Calculated properties

Within HSE06 hybrid DFT, cubic barium iron tantalate (Ba<sub>2</sub>FeTaO<sub>6</sub>) (Fm-3m, no. 225) is found to have a largest local moment of 4.09 μ_B, a saturation magnetic polarisation J<sub>s</sub> of 0.00 T and a ferromagnetic stabilization energy relative to the lowest competing magnetic order of -17 meV per magnetic atom.
The (11-20) surface of nickeline (NiAs) (P63/mmc) (no spin) was studied in r2SCAN meta-GGA, where its specific surface energy equals 0.93 J/m².
trigonal Mg<sub>2</sub>VS<sub>3</sub> (P-3m1, no. 164) was studied in r²SCAN+rVV10, where its bulk modulus equals 88 GPa.
tetragonal Ir<sub>5</sub>Zn<sub>2</sub>SiB<sub>2</sub> (P4/mbm, no. 127) was studied in r2SCAN meta-GGA, where its ρ<sub>calc</sub> equals 15.30 g/cm^3, its energy above the convex hull of competing phases equals 18 meV atom⁻¹, its cohesive energy per atom equals 5.96 eV atom⁻¹ and its total DOS at the Fermi energy equals 0.12 per eV per atom.
Within r²SCAN+rVV10, tetragonal Ti<sub>3</sub>Te<sub>2</sub> (I4/mmm, no. 139) is found to have a formation enthalpy of -0.64 eV atom⁻¹.
Within r²SCAN+D4, trigonal LiPt<sub>2</sub> (P-3m1, no. 164) is found to have a bulk modulus of 162 GPa.
A (100)-oriented surface of tetragonal Zr<sub>2</sub>As (P4/nmm, no. 129) was studied in r²SCAN+rVV10, where its specific surface energy equals 1.73 J/m².
orthorhombic SrCdHf<sub>2</sub>O<sub>6</sub> (Pmc2<sub>1</sub>, no. 26) was studied in HSE06 hybrid DFT, where its calculated E<sub>g</sub>^dir equals 4.68 eV.
orthorhombic Ti<sub>6</sub>RhGa (Pmna, no. 53) was studied in r2SCAN meta-GGA, where its bulk modulus equals 133 GPa.
monoclinic Ca<sub>2</sub>BeZn<sub>3</sub>P<sub>4</sub> (P2<sub>1</sub>/m, no. 11) was studied in r2SCAN meta-GGA, where its ρ<sub>calc</sub> equals 3.72 g/cm^3, its energy above the convex hull of competing phases equals 12 meV atom⁻¹ and its cohesive energy per atom equals 3.43 eV atom⁻¹.
Within r²SCAN0, triclinic Sr<sub>16</sub>AuZr<sub>7</sub>O<sub>32</sub> (P-1, no. 2) is found to have an energy above the convex hull of competing phases of 44 meV atom⁻¹.
tetragonal NaCd<sub>2</sub>GaTe<sub>4</sub> (I-42m, no. 121) was studied in r²SCAN+rVV10, where its formation enthalpy equals -0.58 eV atom⁻¹.